DFT results

- NaScSTe (space group #9): DFT-PBEsol (remark: doubtful: it relaxed to a cell whose proportions differ from the given one's by over 8%) lowest zone-center optical phonon frequency (negative if imaginary) 45.92 cm-1, mean high-frequency relative permittivity 7.313, directionally averaged long-wavelength refractive index 2.704
- Mo₅CuAl₂ (space group #115): EAM (force field) lowest zone-center optical phonon frequency (negative if imaginary) 121.5 cm-1
- Bi₆WO₁₂ (space group #148): DFT (r2SCAN) lowest zone-center optical phonon frequency (negative if imaginary) 63.79 cm-1, mean high-frequency relative permittivity 6.026, directionally averaged long-wavelength refractive index 2.455, birefringence n_∥ − n_⊥ relative to the optic axis 0.010
- CdHg₄Se₂Te₃ (space group #160): DFT-PBEsol lowest zone-center optical phonon frequency (negative if imaginary) 16.05 cm-1